tetragonal TeSe in P4/mmm, uniaxially strained by -0.75% along [110] | PBEsol+SOC | density of states N(E) averaged over approximately E_F ± 0.2 eV 0.541 states/eV per atom | average electron speed at the Fermi level 13.71 10⁵ m/s | strain energy per atom 0.287 meV/atom | uniaxial normal stress (compression negative) -0.581 GPa
rhombohedral Al₄C₂Sn in R3m, at a pressure of 2 GPa | r2SCAN+rVV10 | density of states N(E) averaged over approximately E_F ± 0.2 eV 0.210 states/eV per atom
rhombohedral GaAlPSb in R3m, biaxial ε_∥ = -0.75%, (0001) plane | rSCAN (remark: doubtful) | density of states N(E) averaged over approximately E_F ± 0.2 eV 0.015 states/eV per atom
Li2PtC2 in P-3m1 | RPBE | density of states N(E) averaged over approximately E_F ± 0.2 eV 0.017 states/eV per atom
antifluorite Rh₂As | r²SCAN | density of states N(E) averaged over approximately E_F ± 0.2 eV 0.344 states/eV per atom | average electron speed at the Fermi level 8.139 10⁵ m/s | Hill-averaged shear modulus G_H 77.34 GPa | Hill Young's modulus E_H 206.7 GPa | elastic tensor component C11 382.1 GPa | elastic tensor component C12 124.9 GPa
rhombohedral Cu₄PtNi₂Al in R3̄m, at a pressure of 3 GPa | GGA-PBEsol | density of states N(E) averaged over approximately E_F ± 0.2 eV 0.501 states/eV per atom
hexagonal WAsBr in P6̄m2 | vdW-DF | density of states N(E) averaged over approximately E_F ± 0.2 eV 0.742 states/eV per atom
trigonal Ta₄WCN₄ in P3m1 | GGA-PBE | density of states N(E) averaged over approximately E_F ± 0.2 eV 0.212 states/eV per atom
Zr₂CS MAX phase | rSCAN | density of states N(E) averaged over approximately E_F ± 0.2 eV 0.189 states/eV per atom
cubic HfCd₂ in Fd3̄m | r²SCAN | density of states N(E) averaged over approximately E_F ± 0.2 eV 1.114 states/eV per atom | Hill-averaged shear modulus G_H 51.72 GPa | Hill Young's modulus E_H 132.9 GPa | elastic tensor component C11 169.0 GPa | elastic tensor component C12 69.97 GPa | elastic tensor component C44 53.26 GPa
hexagonal MnFe₃ in P6̄m2 | GGA-PBE | density of states N(E) averaged over approximately E_F ± 0.2 eV 1.171 states/eV per atom | average electron speed at the Fermi level 3.283 10⁵ m/s
tetragonal Nb₃Ti₂N₅ in I4/mmm, same cell size and shape as Hf₃Ti₂N₅ | GGA-PBEsol | density of states N(E) averaged over approximately E_F ± 0.2 eV 0.468 states/eV per atom
ZrWMo in Imma, +1% biaxial strain in the (001) plane | LDA (VWN) | density of states N(E) averaged over approximately E_F ± 0.2 eV 0.513 states/eV per atom
BiTaS4 in P-6m2 | PBE+D3(BJ) | density of states N(E) averaged over approximately E_F ± 0.2 eV 0.738 states/eV per atom
monoclinic RuCo₄Ni₂ in Cm, biaxial ε_∥ = -0.8%, (010) plane | LDA | density of states N(E) averaged over approximately E_F ± 0.2 eV 1.420 states/eV per atom | DOS spin polarization near E_F -19.48 % | largest atomic spin magnetic moment 1.367 μB
tetragonal AlVAs₂Br₂ in I4̄m2 | GGA-PBEsol (remark: doubtful) | density of states N(E) averaged over approximately E_F ± 0.2 eV 0.928 states/eV per atom
tetragonal Na₂FeCoAs₂ in P4̄m2 | GGA-PBE | density of states N(E) averaged over approximately E_F ± 0.2 eV 0.457 states/eV per atom
rhombohedral Ni₄AgCuSn₂ in R3̄m, uniaxially strained by +1.5% along [0001] | GGA-PBEsol | density of states N(E) averaged over approximately E_F ± 0.2 eV 0.524 states/eV per atom | strain energy per atom 1.725 meV/atom | uniaxial normal stress (compression negative) 2.826 GPa
trigonal MnCoPd in P3m1 | GGA-PBE | density of states N(E) averaged over approximately E_F ± 0.2 eV 1.249 states/eV per atom | average electron speed at the Fermi level 2.428 10⁵ m/s | DOS spin polarization near E_F -56.62 % | largest atomic spin magnetic moment 3.495 μB
cubic Laves phase HfZn₂ | LDA (remark: doubtful: the average over energy may be far from the value at the Fermi level itself, and can even change the other way) | density of states N(E) averaged over approximately E_F ± 0.2 eV 1.148 states/eV per atom
SrPbDySbO6 in F-43m, on the lattice of SrBaDySbO6 | GGA-PBE | density of states N(E) averaged over approximately E_F ± 0.2 eV 0.669 states/eV per atom | DOS spin polarization near E_F -100 % | largest atomic spin magnetic moment 4.818 μB
orthorhombic FeB₄ in Pnnm, biaxial ε_∥ = +3%, (010) plane | GGA-PBEsol | density of states N(E) averaged over approximately E_F ± 0.2 eV 0.317 states/eV per atom | strain energy per atom 21.14 meV/atom | mean in-plane normal stress in the tension-positive convention 15.45 GPa
hexagonal YVO₃ in P6₃/mmc | r²SCAN | density of states N(E) averaged over approximately E_F ± 0.2 eV 0.304 states/eV per atom | DOS spin polarization near E_F 99.07 % | largest atomic spin magnetic moment 1.860 μB; vs expt.: YVO3 (phase not stated): ordered moment 1 μB (for V, C-type phase between 77 and 116 K, noncollinear, neutron scattering)
tetragonal Li₂PbNAs in P4/mmm, biaxial ε_∥ = +0.5%, (001) plane | LDA | density of states N(E) averaged over approximately E_F ± 0.2 eV 0.506 states/eV per atom | strain energy per atom 0.383 meV/atom | mean in-plane normal stress in the tension-positive convention 0.812 GPa